Calculated properties

Within r2SCAN+rVV10 shifted to the HSE06 gap, C₆H₄N₃NaO₃S (P2₁/c) is found to have a direct absorption onset at α = 1 μm⁻¹ of 4.42 eV, a theoretical onset–gap separation (E_onset − E_gap) of 0.07 eV, a direct absorption onset at α = 10 μm⁻¹ of 4.49 eV, a linear absorption coefficient (direct transitions, 589 nm) of 0.00 per μm and an ideal solar cell efficiency for a 0.5 μm thick absorber with direct absorption only of 0.0 %.
Within r2SCAN shifted to the HSE06 gap, BaPu(PO₄)₂ (C2/m) is found to have a direct absorption onset at α = 1 μm⁻¹ of 3.87 eV, a theoretical onset–gap separation (E_onset − E_gap) of 0.80 eV, a direct absorption onset at α = 10 μm⁻¹ of 4.95 eV, a linear absorption coefficient (direct transitions, 589 nm) of 0.00 per μm and an ideal solar cell efficiency for a 0.5 μm thick absorber with direct absorption only of 0.9 %.
Cs₃NaZn₂F₈ (P3̄m1) was studied in r2SCAN shifted to the HSE06 gap, where its direct absorption onset at α = 1 μm⁻¹ equals 7.38 eV, its theoretical onset–gap separation (E_onset − E_gap) equals 0.02 eV, its direct absorption onset at α = 10 μm⁻¹ equals 8.57 eV, its linear absorption coefficient (direct transitions, 589 nm) equals 0.00 per μm and its ideal solar cell efficiency for a 0.5 μm thick absorber with direct absorption only equals 0.0 %.
Within r2SCAN shifted to the HSE06 gap, Li₂GdYF₈ (I4̄) is found to have a direct absorption onset at α = 1 μm⁻¹ of 10.18 eV, a theoretical onset–gap separation (E_onset − E_gap) of 0.04 eV, a direct absorption onset at α = 10 μm⁻¹ of 11.72 eV, a linear absorption coefficient (direct transitions, 589 nm) of 0.00 per μm and an ideal solar cell efficiency for a 0.5 μm thick absorber with direct absorption only of 0.0 %.
Within r2SCAN shifted to the HSE06 gap, TlAg2PO4 (I222) is found to have a direct absorption onset at α = 1 μm⁻¹ of 3.51 eV, a theoretical onset–gap separation (E_onset − E_gap) of 0.72 eV, a direct absorption onset at α = 10 μm⁻¹ of 4.14 eV, a linear absorption coefficient (direct transitions, 589 nm) of 0.00 per μm and an ideal solar cell efficiency for a 0.5 μm thick absorber with direct absorption only of 2.0 %.
BaGeV₂O₈ (P3̄) was studied in r2SCAN shifted to the HSE06 gap, where its direct absorption onset at α = 1 μm⁻¹ equals 4.93 eV, its theoretical onset–gap separation (E_onset − E_gap) equals 0.13 eV, its direct absorption onset at α = 10 μm⁻¹ equals 5.13 eV, its linear absorption coefficient (direct transitions, 589 nm) equals 0.00 per μm and its ideal solar cell efficiency for a 0.5 μm thick absorber with direct absorption only equals 0.0 %.
BiGaGeO₅ (C2/c) was studied in r2SCAN shifted to the HSE06 gap with spin–orbit coupling, where its direct absorption onset at α = 1 μm⁻¹ equals 3.81 eV, its theoretical onset–gap separation (E_onset − E_gap) equals 0.40 eV, its direct absorption onset at α = 10 μm⁻¹ equals 4.13 eV, its linear absorption coefficient (direct transitions, 589 nm) equals 0.00 per μm and its ideal solar cell efficiency for a 0.5 μm thick absorber with direct absorption only equals 0.5 %.
Within r2SCAN shifted to the HSE06 gap, La3CdAlS7 (P63) is found to have a direct absorption onset at α = 1 μm⁻¹ of 3.63 eV, a theoretical onset–gap separation (E_onset − E_gap) of 0.29 eV, a direct absorption onset at α = 10 μm⁻¹ of 3.90 eV, a linear absorption coefficient (direct transitions, 589 nm) of 0.00 per μm and an ideal solar cell efficiency for a 0.5 μm thick absorber with direct absorption only of 1.0 %.
zinc bichromate (P2₁) was studied in r2SCAN shifted to the HSE06 gap, where its direct absorption onset at α = 1 μm⁻¹ equals 3.84 eV, its theoretical onset–gap separation (E_onset − E_gap) equals 0.10 eV, its direct absorption onset at α = 10 μm⁻¹ equals 3.98 eV, its linear absorption coefficient (direct transitions, 589 nm) equals 0.00 per μm and its ideal solar cell efficiency for a 0.5 μm thick absorber with direct absorption only equals 0.2 %.
C₆H₆N₂O₂S (P2₁/c) was studied in r2SCAN+rVV10 shifted to the HSE06 gap, where its direct absorption onset at α = 1 μm⁻¹ equals 4.16 eV, its theoretical onset–gap separation (E_onset − E_gap) equals 0.03 eV, its direct absorption onset at α = 10 μm⁻¹ equals 4.24 eV, its linear absorption coefficient (direct transitions, 589 nm) equals 0.00 per μm and its ideal solar cell efficiency for a 0.5 μm thick absorber with direct absorption only equals 0.0 %.
C4H10N2O (P21/c) was studied in r2SCAN+rVV10 shifted to the HSE06 gap, where its direct absorption onset at α = 1 μm⁻¹ equals 7.09 eV, its theoretical onset–gap separation (E_onset − E_gap) equals 0.03 eV, its direct absorption onset at α = 10 μm⁻¹ equals 7.11 eV, its linear absorption coefficient (direct transitions, 589 nm) equals 0.00 per μm and its ideal solar cell efficiency for a 0.5 μm thick absorber with direct absorption only equals 0.0 %.
CdMnO₃ (R3̄) was studied in r2SCAN+U shifted to the HSE06 gap, where its direct absorption onset at α = 1 μm⁻¹ equals 3.16 eV, its theoretical onset–gap separation (E_onset − E_gap) equals 0.10 eV, its direct absorption onset at α = 10 μm⁻¹ equals 3.30 eV, its linear absorption coefficient (direct transitions, 589 nm) equals 0.00 per μm and its ideal solar cell efficiency for a 0.5 μm thick absorber with direct absorption only equals 2.9 %.
CaMgIn₂Cl₆ (R3̄) was studied in r2SCAN+rVV10 shifted to the HSE06 gap, where its direct absorption onset at α = 1 μm⁻¹ equals 4.41 eV, its theoretical onset–gap separation (E_onset − E_gap) equals 0.00 eV, its direct absorption onset at α = 10 μm⁻¹ equals 4.53 eV, its linear absorption coefficient (direct transitions, 589 nm) equals 0.00 per μm and its ideal solar cell efficiency for a 0.5 μm thick absorber with direct absorption only equals 0.0 %.
Pb₃SnBr₈ (R3̄m) was studied in r2SCAN+rVV10 shifted to the HSE06 gap, where its direct absorption onset at α = 1 μm⁻¹ equals 3.36 eV, its theoretical onset–gap separation (E_onset − E_gap) equals 0.48 eV, its direct absorption onset at α = 10 μm⁻¹ equals 4.25 eV, its linear absorption coefficient (direct transitions, 589 nm) equals 0.00 per μm and its ideal solar cell efficiency for a 0.5 μm thick absorber with direct absorption only equals 2.8 %.
NaCaPuBr₆ (P3̄1c) was studied in r2SCAN+rVV10 shifted to the HSE06 gap, where its direct absorption onset at α = 1 μm⁻¹ equals 5.21 eV, its theoretical onset–gap separation (E_onset − E_gap) equals 1.74 eV, its direct absorption onset at α = 10 μm⁻¹ equals 5.83 eV, its linear absorption coefficient (direct transitions, 589 nm) equals 0.00 per μm and its ideal solar cell efficiency for a 0.5 μm thick absorber with direct absorption only equals 0.2 %.
K2SmYS4 (P2/m) was studied in r2SCAN+rVV10 shifted to the HSE06 gap (remark: 4f levels left out), where its direct absorption onset at α = 1 μm⁻¹ equals 3.76 eV, its theoretical onset–gap separation (E_onset − E_gap) equals 0.57 eV, its direct absorption onset at α = 10 μm⁻¹ equals 3.90 eV, its linear absorption coefficient (direct transitions, 589 nm) equals 0.00 per μm and its ideal solar cell efficiency for a 0.5 μm thick absorber with direct absorption only equals 0.5 %.
Within r2SCAN+rVV10 shifted to the HSE06 gap, C₁₂H₁₅N₅O₈ (P1̄) is found to have a direct absorption onset at α = 1 μm⁻¹ of 3.98 eV, a theoretical onset–gap separation (E_onset − E_gap) of 0.07 eV, a direct absorption onset at α = 10 μm⁻¹ of 4.01 eV, a linear absorption coefficient (direct transitions, 589 nm) of 0.00 per μm and an ideal solar cell efficiency for a 0.5 μm thick absorber with direct absorption only of 0.0 %.
Rb3Y2ScSe6 (C2/m) was studied in r2SCAN+rVV10 shifted to the HSE06 gap, where its direct absorption onset at α = 1 μm⁻¹ equals 3.39 eV, its theoretical onset–gap separation (E_onset − E_gap) equals 0.79 eV, its direct absorption onset at α = 10 μm⁻¹ equals 3.48 eV, its linear absorption coefficient (direct transitions, 589 nm) equals 0.00 per μm and its ideal solar cell efficiency for a 0.5 μm thick absorber with direct absorption only equals 1.4 %.
Within r2SCAN+rVV10 shifted to the HSE06 gap, C₂₁H₂₈N₂O₆ (P1) is found to have a direct absorption onset at α = 1 μm⁻¹ of 3.51 eV, a theoretical onset–gap separation (E_onset − E_gap) of 0.08 eV, a direct absorption onset at α = 10 μm⁻¹ of 3.51 eV, a linear absorption coefficient (direct transitions, 589 nm) of 0.00 per μm and an ideal solar cell efficiency for a 0.5 μm thick absorber with direct absorption only of 1.2 %.
Within r2SCAN+rVV10 shifted to the HSE06 gap, SrH₂Cl₂ (C2/m) is found to have a direct absorption onset at α = 1 μm⁻¹ of 7.52 eV, a theoretical onset–gap separation (E_onset − E_gap) of 0.14 eV, a direct absorption onset at α = 10 μm⁻¹ of 7.68 eV, a linear absorption coefficient (direct transitions, 589 nm) of 0.00 per μm and an ideal solar cell efficiency for a 0.5 μm thick absorber with direct absorption only of 0.0 %.
Within r2SCAN shifted to the HSE06 gap, Na₄Pm₃TbS₈ (R3̄m) (remark: 4f levels left out) is found to have a direct absorption onset at α = 1 μm⁻¹ of 3.73 eV, a theoretical onset–gap separation (E_onset − E_gap) of 0.64 eV, a direct absorption onset at α = 10 μm⁻¹ of 3.81 eV, a linear absorption coefficient (direct transitions, 589 nm) of 0.00 per μm and an ideal solar cell efficiency for a 0.5 μm thick absorber with direct absorption only of 0.5 %.
Within r2SCAN+U shifted to the HSE06 gap, manganese(II) tellurite (Pnma) is found to have a direct absorption onset at α = 1 μm⁻¹ of 4.14 eV, a theoretical onset–gap separation (E_onset − E_gap) of 0.15 eV, a direct absorption onset at α = 10 μm⁻¹ of 4.40 eV, a linear absorption coefficient (direct transitions, 589 nm) of 0.00 per μm and an ideal solar cell efficiency for a 0.5 μm thick absorber with direct absorption only of 0.0 %.
C₂H₆BaN₈O₄ (C2/c) was studied in r2SCAN+rVV10 shifted to the HSE06 gap, where its direct absorption onset at α = 1 μm⁻¹ equals 5.22 eV, its theoretical onset–gap separation (E_onset − E_gap) equals 0.06 eV, its direct absorption onset at α = 10 μm⁻¹ equals 5.34 eV, its linear absorption coefficient (direct transitions, 589 nm) equals 0.00 per μm and its ideal solar cell efficiency for a 0.5 μm thick absorber with direct absorption only equals 0.0 %.
RbY(SeO₃)₂ (Pnma) was studied in r2SCAN shifted to the HSE06 gap, where its direct absorption onset at α = 1 μm⁻¹ equals 5.96 eV, its theoretical onset–gap separation (E_onset − E_gap) equals 0.22 eV, its direct absorption onset at α = 10 μm⁻¹ equals 6.11 eV, its linear absorption coefficient (direct transitions, 589 nm) equals 0.00 per μm and its ideal solar cell efficiency for a 0.5 μm thick absorber with direct absorption only equals 0.0 %.